DFT results

indium arsenide (InAs) (F-43m, cubic), tensile loading in the [111] direction, uniaxial stress state
functional: r2SCAN meta-GGA
elastic strain energy per atom under a tensile strain of 1%: 0.8 meV per atom
elastic strain energy per atom under a tensile strain of 2.5%: 5.2 meV per atom
elastic strain energy per atom under a tensile strain of 5%: 20.3 meV per atom
elastic strain energy per atom under a tensile strain of 7.5%: 44.5 meV per atom
elastic strain energy per atom under a tensile strain of 10%: 76.6 meV per atom
elastic strain energy per atom under a tensile strain of 12.5%: 115.1 meV per atom

(101) face of alpha-cristobalite SiO2 carrying 4.9 hydroxyls per square nanometre as single silanols, C atom (bonded to 3 H and O; one of 3 alike) of intact adsorbed Al(OMe)3, adsorbed at an areal density of 0.61/nm²
functional: HSE06 ΔSCF on r2SCAN+rVV10 geometries
remark: not checked against measurements
core-level C 1s binding-energy shift (relative to C bonded to 3 H and O in gaseous Al(OMe)3): -0.40 eV

low-density amorphous structure of InGaZnO4 at 5.53 grams per cubic centimetre, O atom (bonded to 1 In and 2 Ga; to 1 In, 2 Ga and 1 Zn without the defect; 3.49 Å from the defect) at an O vacancy (charge +2; the missing O was bonded to 2 In and 1 Ga; nearest metals In at 2.5 Å, Ga at 3.0 Å, In at 3.0 Å, Zn at 3.1 Å and In at 3.3 Å)
functional: r2SCAN meta-GGA
remark: not checked against measurements; a learned potential made the glass; without the cell's charged background, about 0.2 eV higher per unit of positive charge; with the core hole its sign may differ
ΔEB(O 1s, initial state) with respect to the pristine-film O average: 0.24 eV
initial-state O 1s core-level binding energy shift relative to the same atom in the defect-free structure: -0.12 eV

reaction NiCp(NO)(g) + 2 SiH3CH3(g) → NiSi2(s) + 1/3 CpH(g) + 2/3 C2H2(g) + HCN(g) + CO(g) + 10/3 H2(g) + 2 CH3(g)
functional: ωB97M-V with measured sublimation enthalpies and rev-vdW-DF2's formation energy of the solid
remark: this method missed its lab check
ΔH(298 K) of reaction: 2.44 eV

a free-standing (110) film of 4 cation layers cut from tetragonal (P42/nmc) HfO2, indexed on a 3.6 × 3.6 × 5.2 Å cell, bare, held to its symmetry
functional: r2SCAN+rVV10
remark: not checked against measurements; keeps its phase only while its symmetry is held
surface stress fxx (x along the 5.04 Å cell edge, tensile > 0): 4.29 N/m
surface stress τ transverse to the 5.04 Å unit-cell edge (τ > 0 tensile): 4.36 N/m
magnitude of the surface shear stress along the 5.04 Å cell edge: 0.02 N/m

scission of surface-bound CH2C(C)C(C)CHCHCC into surface-bound CH2C(C)C(C)CHCHC and a carbon adatom on Ru(0001)
functional: r2SCAN+rVV10//rev-vdW-DF2
remark: the same calculation in rev-vdW-DF2 missed its lab check
transition-state energy relative to the adsorbed reactant: 0.99 eV

HF on unterminated Si(111)-(2×2) adatom/rest-atom surface, molecularly adsorbed at 0.65 per nm²
functional: r2SCAN+rVV10
remark: at best metastable, as a reacted form is lower in r2SCAN+rVV10
nearest nonbonded approach of adsorbate H to surface Si: 2.26 angstrom
largest-magnitude change in F-H bond length on adsorption (signed): 0.034 angstrom

molybdenum (Mo) (Im-3m, cubic), B atoms randomly occupying interstitial sites, 12.0 defects per 100 lattice sites
functional: GGA-PBEsol
N(EF): 0.68 states/(eV atom)

O3 adsorbed on bare NiSi(010), in the setting Pnma, whose b is the shortest axis, coverage 0.89 per nm², reacted: split into O (on Si) and 2 × O (on Ni and Si), 2 O-O bonds opened
functional: rev-vdW-DF2
remark: not checked against measurements; the thin slab distorts; the surface is metastable, as it has a lower form; other products may be lower
energy change on reactive adsorption of the gas-phase molecule (negative if exothermic): -11.51 eV

a-Al2O3 with a surface OH coverage of 7.2 per nm², reaction O-H* + HBpin → O-B(pin)* + H2 (HBpin = pinacolborane), 1.11 nm² surface unit cell, gas-phase pressure of 10 Pa
functional: transition-state theory on rev-vdW-DF2//r2SCAN+rVV10
remark: this method missed its lab check on sticking probabilities; a higher saddle may lie on the way; one patch of a glass that a learned potential made; other bonds change too; the slab has a lower form
log10 of the rate constant of the reverse reaction in s⁻¹ at 250 °C: -2.2
log10 of the probability of reaction per gas-surface collision at 250 °C: -2.4